Computed values

Q: What does rev-vdW-DF2//r2SCAN+rVV10 give for RuO4 on the 2×1 reconstructed Ge(100) surface terminated by one Cl per dimer atom (coverage 0.78 per nm², reacted: 2 of its O on 1 Ge, 1 of its O on 2 Ge, inserted into a surface bond, and in the surface 2 Ge-Ge bonds opened) (remark: not checked against measurements; other products may be lower)?
A: The reactive adsorption energy from the gas (negative if exothermic) is -1.47 eV.

Q: What does RPBE-D3//r2SCAN+rVV10 give for O3 on Cl- and NH-terminated β-Si3N4(0001) (6.0 and 6.0 per nm², respectively) (coverage 0.67 per nm², reacted: O3Cl (with Cl from the surface, on Si)) (remark: not checked against measurements; other products may be lower)?
A: The reactive adsorption energy from the gas (negative if exothermic) is -0.10 eV.

Q: What does ωB97M-V//r2SCAN+rVV10 give for SiMe3Cl adsorbed on bare rutile GeO2(110) (coverage 0.93 per nm², reacted: split into SiC3H9 (on O) and Cl (on Ge), 1 Si-Cl bond opened) (remark: not checked against measurements; depends on the slab's thickness; other products may be lower)?
A: The reactive adsorption energy from the gas (negative if exothermic) is -2.10 eV.

Q: What does RPBE-D3//r2SCAN+rVV10 give for H2O2 adsorbed on bare rutile SnO2(110) (coverage 0.78 per nm², reacted: split into O2H (on Sn) and H (on O), 1 O-H bond opened) (remark: depends on the slab's thickness; other products may be lower)?
A: The reactive adsorption energy from the gas (negative if exothermic) is -1.62 eV.

Task: estimate the HSE06-D3//r2SCAN+rVV10 result for HBr on the clean SrO-terminated tetragonal SrTiO3(001) surface (coverage 0.83 per nm², reacted: split into Br (on Sr) and H (on O), 1 Br-H bond opened) (remark: not checked against measurements; the real surface's reconstruction is left out; other products may be lower).
Answer: reactive adsorption energy from the gas (negative if exothermic) -3.05 eV

Task: estimate the RPBE-D3//r2SCAN+rVV10 result for NH2 adsorbate on 4H-SiC(000-1) with a complete C–H termination layer (coverage 1.02 per nm², reacted: NH3 (with H from the surface, unbound)) (remark: not checked against measurements; other products may be lower).
Answer: reactive adsorption energy from the gas (negative if exothermic) -0.71 eV

Q: What does r2SCAN+rVV10 give for adsorbed SiH3Cl on a bare monoclinic HfO2 (-111) surface (coverage 0.76 per nm², reacted: split into SiH3 (on O) and Cl (on Hf), 1 Si-Cl bond opened) (remark: not checked against measurements; other products may be lower)?
A: The reactive adsorption energy from the gas (negative if exothermic) is -2.39 eV.

Task: estimate the r2SCAN+rVV10 result for H2O2 adsorption on fluorinated bixbyite Y2O3(111), bridging F coverage 3.1 nm⁻² (coverage 0.52 per nm², reacted: split into O2H (on Y) and H (on O), 1 O-H bond opened) (remark: not checked against measurements; other products may be lower).
Answer: reactive adsorption energy from the gas (negative if exothermic) -2.30 eV

Q: What does r2SCAN+rVV10 give for ZrCp(NMe2)3 adsorbed on bare θ-TaN(0001), ending in Ta (coverage 1.12 per nm², reacted: split into ZrC11H22N3 (on Ta) and H (on Ta), 4 Zr-C and 2 C-H bonds opened and 1 Zr-H bond formed) (remark: this method missed its lab check; the surface is metastable, as it has a lower form; other products may be lower)?
A: The reactive adsorption energy from the gas (negative if exothermic) is -7.09 eV.

Q: What does RPBE-D3//r2SCAN+rVV10 give for HBr adsorbate on a clean NiO(100) substrate (coverage 0.73 per nm², reacted: split into Br (on Ni) and H (on O), 1 Br-H bond opened) (remark: not checked against measurements; no Hubbard U)?
A: The reactive adsorption energy from the gas (negative if exothermic) is -1.38 eV.

Q: What does r2SCAN+rVV10 give for F2 adsorbed on bare GaN(10-10) (coverage 1.01 per nm², reacted: split into 2 × F (on Ga), 1 F-F bond opened) (remark: not checked against measurements)?
A: The reactive adsorption energy from the gas (negative if exothermic) is -5.94 eV.

Q: What does rev-vdW-DF2//r2SCAN+rVV10 give for ClF3 adsorbate on a clean GaAs(110) substrate (coverage 0.74 per nm², reacted: split into Cl (on As), F (on As) and 2 × F (on Ga), 3 Cl-F bonds opened) (remark: the same calculation in r2SCAN+rVV10 missed its lab check)?
A: The reactive adsorption energy from the gas (negative if exothermic) is -8.04 eV.